Calculated properties

We ran HSE06 on the (10-10) surface of BaCaAs2 (P-6m2) (ending in Ba over 2 As, from the bulk band edges) and found that its VBM depth below vacuum is 1.96 eV.
When N replacing S (N_S) in Zn4BeS5 (I-4m2) (4f site at (0, 0.5, 0.04), at the chemical potential limit giving the lowest defect formation energy) is calculated with r²SCAN with HSE06 band edges, the defect formation enthalpy with the Fermi energy at midgap is 1.59 eV.
We ran r2SCAN on HfTi2Pt4Sb4(101) (I-42m) (terminated by Sb over Pt, from the bulk band edges) and found that its electron affinity χ is 4.01 eV.
We ran r²SCAN+rVV10 with HSE06 band edges on F replacing Se (F_Se) in BaAg2SnSeS3 (P1) (in the growth limit that most favours this defect) and found that its ΔEf(q = +1) with the Fermi energy at the VBM is 1.64 eV and its ΔEf(q = -1) with the Fermi energy at the VBM is 2.23 eV.
When LuV2O6(001) (P-1) (terminated by O over O and V, from the bulk band edges) is calculated with r²SCAN+U, the VBM depth below vacuum is 6.26 eV.
When MgAg2Ga(111) (Fm-3m) (terminated by Mg over Ag) is calculated with r2SCAN, the work function Φ is 3.17 eV.
We ran r2SCAN on Sr2MnNbO6(100) (I4/m) (terminated by 2 O over Sr2MnNbO2) and found that its E_surf is 1.02 J m-2.
We ran r2SCAN on a random substitutional alloy of B0.964Ga0.036As (F-43m) and found that its formation energy from the elements is -0.09 eV atom⁻¹.